First-principles data

| Formula | Space group | Theory | Density [g/cm³] | Mean distance to the nearest neighbour [Å] | Lattice constant a [Å] | Lattice constant b [Å] | Lattice constant c [Å] | Β of the conventional cell [°] |
|---|---|---|---|---|---|---|---|---|
| CdHgSe$_3$Zn | Cc | r²SCAN | 6.345 | 2.524 | 7.350 | 12.69 | 7.356 | 110.2 |
| AlAsGa$_2$In$_4$Sb$_6$ | Cm | r²SCAN | 5.406 | 2.672 | 31.87 | 4.459 | 6.310 | 101.3 |